Formula & Space group & System & Method & Result \\
\hline
ScIn3O6 & P-3m1 & - & SevenNet-0+D3(BJ) (machine-learned potential) & wavenumber of the lowest-lying optical phonon at the Brillouin zone centre (negative if imaginary) -65.15 cm-1 \\
Al2PAs & P3m1 & -1% biaxial strain in the (0001) plane & r2SCAN & wavenumber of the lowest-lying optical phonon at the Brillouin zone centre (negative if imaginary) 52.06 cm-1; mean high-frequency relative permittivity 7.732; directionally averaged long-wavelength refractive index 2.781; extraordinary minus ordinary refractive index 0.017 \\
w-AlN & - & - & SevenNet-0 (machine-learned potential) & wavenumber of the lowest-lying optical phonon at the Brillouin zone centre (negative if imaginary) 221.1 cm-1 \\
Hf3ZrO8 & P-42m & - & PET-MAD-S 1.6+D3(BJ) (machine-learned potential) & wavenumber of the lowest-lying optical phonon at the Brillouin zone centre (negative if imaginary) 70.57 cm-1 \\
Ge3SSe2 & Immm & - & PET-MAD-S 1.6 (machine-learned potential) & wavenumber of the lowest-lying optical phonon at the Brillouin zone centre (negative if imaginary) -141.9 cm-1 \\
NbZrCN & P4/mmm, tetragonal & -1% uniaxial deformation along [001] & r2SCAN & wavenumber of the lowest-lying optical phonon at the Brillouin zone centre (negative if imaginary) 197.7 cm-1 \\
Y2DyO4Cl & P4/mmm, tetragonal & - & SevenNet-0 (machine-learned potential) & wavenumber of the lowest-lying optical phonon at the Brillouin zone centre (negative if imaginary) -72.20 cm-1 \\
In3TeSeS & Cm, monoclinic & - & PBE+D3(BJ) & wavenumber of the lowest-lying optical phonon at the Brillouin zone centre (negative if imaginary) 35.52 cm-1 \\